| compound | symmetry | system | theory | remark | result |
|---|---|---|---|---|---|
| CaAuAl | P4/nmm | - | PET-OMAD-S (machine-learned potential) | - | enthalpy of formation -0.7 eV per atom |
| TaAg4 | I4/m | - | SevenNet-0 (machine-learned potential) | - | elastic constant C44 33.77 GPa; ν_H 0.417; longitudinal sound speed in the polycrystalline material 3.468 km s⁻¹; transverse wave speed c_T in a polycrystalline solid 1.311 km s⁻¹; elastic Debye temperature θ_D 169.3 K |
| Pt5InBi | P4/mmm | - | LDA | - | DOS within ~0.4 eV of E_F 0.406 states/eV per atom |
| EuMg2H6 | P4/mmm | - | r2SCAN | - | highest spin moment of any atom 6.780 Bohr magnetons |
| TaRu2In | P4/mmm | substitutional Sn impurity at the In site (Sn_In), 1/8 substitution | r2SCAN+D3(BJ)-ATM | doubtful: it includes the strain energy of another functional's geometry | ΔE_sub 0.5 eV |
| Cs2ThCl6 | P-3m1 | neutral Cl self-interstitial (Cl_i), 27-atom supercell | r2SCAN+rVV10 | - | theoretical largest energy gap near the Fermi level 4.647 eV; theoretical HOMO-LUMO gap 0.000 eV |
| IrGe2 | Fm-3m | neutral Ge vacancy (V_Ge), 24-atom supercell | LDA | - | DOS within ~0.4 eV of E_F 0.514 states/eV per atom |
| Fe4Pt3Ni2 | C2/m | - | BEEF-vdW | - | net magnetization 1.5 μ_B/atom |
| Ti4AlSiN2 | P-6m2 | - | PBEsol | without LO-TO splitting | highest-frequency Γ mode without LO–TO splitting 613 1/cm |
| Zr2TiPdTe8 | - | neutral Te vacancy (site 6 of 8) in a sheet, 36-atom cell, from the pure elements | LDA | doubtful: it includes the strain energy of another functional's geometry | formation energy E_f 2.1 eV |
| MnFeSi2 | P4/mmm | Ru substituting for Fe, 1 in 8 | optPBE-vdW | doubtful: it includes the strain energy of another functional's geometry | ΔE_sub 0.0 eV |
| Y2RhPt5 | Pbam | neutral Pt antisite on the Rh site (Pt_Rh), 32-atom supercell | r2SCAN | - | average outward displacement of the defect's nearest neighbors 0.013 Å; max. displacement of host atoms 0.021 Å |
| Pt12Pd3Ga | P4/mmm | - | TM | - | DOS within ~0.4 eV of E_F 1.257 states/eV per atom |
| TaVRh6 | P4/mmm | neutral vanadium vacancy (Vac_V), 32-site supercell, all Δμ = 0 relative to the elemental phases | r2SCAN+SOC | doubtful: it includes the strain energy of another functional's geometry | formation energy E_f 3.4 eV |
| YZnNiGe2 | I-4m2 | - | r2SCAN | - | lattice parameter along the a axis 4.015 Å; lattice constant c 10.39 Å; theoretical density 7.100 g cm⁻³; average nearest-neighbor distance ⟨d_NN⟩ 2.561 Å; shortest interatomic contact 2.428 Å |
| Te | Pm-3m | (111) facet, thickness t = 9.1 Å | PBEsol | - | surface energy per unit area 0.5 J m-2 |
| Ga3AlN4 | R3m | (11-20) surface, 7.9 Å film | PBEsol | - | CBM depth below vacuum 4.0 eV |
| Y3PdAl5 | P-62m | (10-10) facet, thickness t = 12.1 Å | HSE06 | - | workfunction 3.4 eV |
| CaMgTi2O6 | R3 | - | LDA | - | theoretical largest energy gap near the Fermi level 3.496 eV; theoretical HOMO-LUMO gap 3.496 eV |
| NaCl-type AmP | - | (110) facet, thickness t = 11.9 Å | r2SCAN | - | DOS within ~0.2 eV of E_F 1.359 states/eV per atom; near-E_F spin polarization 98.94 %; highest spin moment of any atom 6.439 Bohr magnetons |
| Nb3Au2 | I4/mmm | substitutional Mo impurity at the Au site (Mo_Au), 1/10 substitution | HSE06 | - | ΔE_sub 1.5 eV |
| MgHf5Ni6 | Immm | - | r2SCAN | - | theoretical band gap 0.0 eV |
| SrLaFeSnO6 | Pc | Sb substituting for Sn, 1 in 4 | r2SCAN | not the ground state | lattice parameter along the a axis 5.645 Å; unit-cell parameter b 5.690 Å; lattice constant c 9.759 Å; avg. dopant–NN distance (6 neighbors) 1.992 Å; atomic volume change ΔΩ/Ω_0 0.240 % |
| CaPbF6 | Fm-3m | V substituting for Pb, 1 in 4 | r2SCAN | - | total magnetization of the cell 1 Bohr magnetons; highest spin moment of any atom 0.886 Bohr magnetons |
| TaWS2Te2 | P3m1 | - | r2SCAN+D3(BJ) | - | lattice parameter along the a axis 3.382 Å; lattice constant c 26.64 Å |
| LaFAt2 | R3m | Te substituting for At (site 1 of 2), 1 in 14 | SOGGA | doubtful: differences from other cells or methods may come from unequal k-meshes, smearings or other settings | highest spin moment of any atom 0.286 Bohr magnetons |
| MgScRhZn | F-43m | - | HSE06 | - | DOS within ~0.4 eV of E_F 0.496 states/eV per atom |
| Nb3Cu | P4/nmm | neutral Cu vacancy, 32-atom cell, Cu-rich | r2SCAN | - | formation energy E_f 1.5 eV |
| Ti4FeRh | P4/mmm | (101) surface, 8.6 Å film | PBEsol | - | DOS within ~0.2 eV of E_F 0.865 states/eV per atom |
| Hf2RuZn | P4/mmm | (110) facet, thickness t = 6.8 Å | r2SCAN | - | average nearest-neighbor distance ⟨d_NN⟩ 2.742 Å; slab thickness between the outermost nuclei 4.646 Å; shortest interatomic contact 2.655 Å |
| InGa4P4As | R3m | - | SG4 | - | theoretical band gap 0.9 eV |
| TiRhPtAu | I-4m2 | (100) facet, thickness t = 7.9 Å | r2SCAN | - | theoretical band gap 0.0 eV |